DFT results

Compound; Symmetry; Case; Method; Remark; Result
bare (010) surface of β-Ga2O3; -; "band of the rock of CH3 bonded to Si (the highest in wavenumber of 3 such; 3 modes per cell) at the reacting site after the step SiMe3(NMe2) → SiMe3* + NMe2*, cell covering 1.4 square nanometres"; GGA-PBEsol; "such values missed their lab check in r2SCAN+rVV10; the product may have lower forms"; harmonic wavenumber (intensity-weighted mean) 819 cm-1
NH2-terminated α-cristobalite SiO2(101) (4.9 NH2/nm²); -; "band of the wag of NH2 bonded to Hf and Si (mixed with the rock of NH2 bonded to Si; Si-N stretch of NH2 bonded to Si; the lower in wavenumber of 2 such; one mode per cell) at the reacting site after the step N-H* + HfCl4 → N-HfCl3* + HCl, cell covering 1.6 square nanometres"; rev-vdW-DF2; "such values missed their lab check in r2SCAN+rVV10; one of several forms of this termination; the product may have lower forms"; harmonic wavenumber 884 cm-1
β-Si3N4(0001) functionalized with NH2 at 6.0/nm² and NH at 6.0/nm²; -; "band of the rock of CH2 bonded to two C (mixed with the bend of CH bonded to two C and Ru; the lower in wavenumber of 2 such; one mode per cell) at the reacting site after the step Ru(chd)(CO)3 → Ru(chd)(CO)2* + CO (chd = 1,3-cyclohexadiene), cell covering 1.5 square nanometres"; r2SCAN+rVV10; "such values missed their lab check in r2SCAN+rVV10; the product may have lower forms"; harmonic wavenumber 813 cm-1
w-AlN; -; Zr–H defect pair (Zr_Al–H_i), charge -1, Cs symmetry, local vibrational mode: the 2nd highest of 3; r²SCAN; -; "harmonic wavenumber 1530 cm-1; harmonic wavenumber (D in place of the defect's H) 1100 cm-1"
hydroxylated α-Al2O3(0001), with 15.3 bridging OH per nm²; -; band of the symmetric Si-C stretch of CH3 bonded to Si (one mode per cell) at the reacting site before the step O-SiMe3* + Al2Me6 → O-Al2Me5* + SiMe4 (earlier: SiMe3(NMe2) binds at O-H and loses NMe2 as HNMe2), 1.4 nm² cell; rev-vdW-DF2; such values missed their lab check in r2SCAN+rVV10; harmonic wavenumber 619 cm-1
baddeleyite-type HfO2; -; Nb–Si defect pair (NbHf–SiHf), charge 0, C1 symmetry, local vibrational mode: the 2nd highest of 2, mainly a stretch of O-Si; r²SCAN; "its lab check passed, but had no case like this; may lie within the host's longitudinal optical band"; "harmonic wavenumber 866 cm-1; harmonic wavenumber (³⁰Si in place of ²⁸Si at the defect's Si) 859 cm-1; harmonic wavenumber (¹⁸O in place of ¹⁶O at an O 1.66 Å from the defect's Si) 839 cm-1"
otherwise hydrogen-terminated Si(110) surface; -; band of the Si-H stretch of SiH bonded to Ge and two Si (one mode per cell) beside the reacting site before the step SiHCl3(g) → SiHCl2* + Cl* (at two bonded surface atoms (bare Ge and bare Ge)), cell covering 1.3 square nanometres; rev-vdW-DF2; -; harmonic wavenumber 2049 cm-1
cubic Y2O3; Ia-3; Al on Y's site next to Hf on Y's site, charge +1, C1 symmetry, local vibrational mode: the 2nd highest of 2 found about its light atoms, mostly of atoms other than the defect's Al; HSE06 at r2SCAN's lattice; "its lab check passed, but had no case like this; the structure may be metastable in r2SCAN"; harmonic wavenumber 654 cm-1
amorphous InGaZnO4 with a surface OH density of 6.9 nm⁻²; -; "band of the bend of OH bonded to Ga and In (the higher in wavenumber of 2 such; one mode per cell) at the reacting site before the step O-AlCl2* + H2O → O-AlCl(OH)* + HCl (earlier: AlCl3 monomer binds at O-H and loses Cl as HCl), cell covering 1.2 square nanometres"; rev-vdW-DF2; "such values missed their lab check in r2SCAN+rVV10; one small patch, and a learned potential made the glass"; harmonic wavenumber 1073 cm-1
ZB GaAs; -; N–Se defect pair (NAs–SeAs), charge +1, Cs symmetry, local vibrational mode: the 3rd highest of 3; PBEsol at r2SCAN's lattice; -; harmonic wavenumber (64-site cell, one k-point) 427 cm-1
pristine InP(110); -; "band of the In-N stretch of N bonded to two C and In (mixed with the skeletal bend at N bonded to two C and In; one mode per cell) at the reacting site after the step SiMe3(NMe2) → SiMe3* + NMe2*, cell covering 1.5 square nanometres"; GGA-PBEsol; the product may have lower forms; harmonic wavenumber 480 cm-1
monoclinic ZrO2; -; N–Si defect pair (NO–SiZr), charge +2, at a 3-fold site of O, C1 symmetry, local vibrational mode: the only one, mainly a stretch of O-N; r²SCAN; its lab check passed, but had no case like this; "harmonic wavenumber 1057 cm-1; harmonic wavenumber (¹⁵N in place of ¹⁴N at the defect's N) 1039 cm-1; harmonic wavenumber (¹⁸O in place of ¹⁶O at an O 1.37 Å from the defect's N) 1028 cm-1"
4H-SiC(0001):OH (1 OH per top Si); -; band of the O-H stretch of weakly hydrogen-bonded OH bonded to Si (3 modes per cell) at the reacting site after the step O-H* + HfCl4 → O-HfCl3* + HCl, cell covering 1.0 square nanometres; rev-vdW-DF2; "an idealized termination; the product may have lower forms"; harmonic wavenumber (intensity-weighted mean) 3549 cm-1
cubic ZnSe; -; H–H defect pair (H_i–H_i), charge 0, D2d symmetry, local vibrational mode: the 3rd highest of 3, mainly a rattling of the whole H2 molecule; PBEsol at r2SCAN's lattice; -; harmonic wavenumber (64-site cell, one k-point) 578 cm-1
wurtzite ZnO; P6_3mc; N–S defect pair (NO–SO), charge -1, C1 symmetry, local vibrational mode: the 2nd highest of 4; HSE06 at r2SCAN's lattice; its lab check passed, but had no case like this; harmonic wavenumber 652 cm-1
wurtzite GaN; P63mc; interstitial F next to interstitial F, charge -1, Cs symmetry, further mode above the host's phonon bands: the 3rd highest of 3, largest on an N with 4 Ga as neighbours; r²SCAN; -; harmonic wavenumber 762 cm-1
diamond-cubic Ge; Fd-3m; Al–N defect pair (AlGe–NGe), at the measured lattice, charge -2, Cs symmetry, local vibrational mode: the highest of 5, shared by the defect's N and Al; HSE; the cell may be too small; harmonic wavenumber (64-site cell, one k-point) 683 cm-1
adsorbate-free Ir(111); -; "band of the antisymmetric N-C stretch of CH3 bonded to N (mixed with the rock of CH3 bonded to N; the higher in wavenumber of 2 such; one mode per cell) at the reacting site after the step SiMe3* → SiMe2* + Me* (earlier: SiMe3(NMe2) dissociates at its bond to NMe2), cell covering 1.0 square nanometres"; r2SCAN+rVV10; "such values missed their lab check in r2SCAN+rVV10; the product may have lower forms"; harmonic wavenumber 1136 cm-1
adsorbate-free Rh(111); -; "band of the bend of CH bonded to two C and Co (mixed with the C-C stretch of CH bonded to two C and Co; the 3rd highest in wavenumber of 6 such; 2 modes per cell) at the reacting site after the step CoCp(CO)2 → Co(C5H5)(CO)* + CO*, cell covering 1.0 square nanometres"; rev-vdW-DF2; "such values missed their lab check in r2SCAN+rVV10; the product may have lower forms"; harmonic wavenumber (intensity-weighted mean) 1036 cm-1
adsorbate-free Mo(110); -; "band of the bend of SiH bonded to four Mo (the higher in wavenumber of 2 such; one mode per cell) at the reacting site after the step SiH3* → SiH2* + H* (earlier: SiH4 dissociates at its bond to H), cell covering 1.1 square nanometres"; rev-vdW-DF2; "such values missed their lab check in r2SCAN+rVV10; the product may have lower forms"; harmonic wavenumber 571 cm-1
bare Ru(0001); -; "band of the bend of CH bonded to two C and Ru (the 6th highest in wavenumber of 7 such; 3 modes per cell) at the reacting site after the step RuCp2 → Ru(C5H5)* + C5H5*, 1.0 nm² cell"; GGA-PBEsol; "such values missed their lab check in r2SCAN+rVV10; the product may have lower forms"; harmonic wavenumber (intensity-weighted mean) 850 cm-1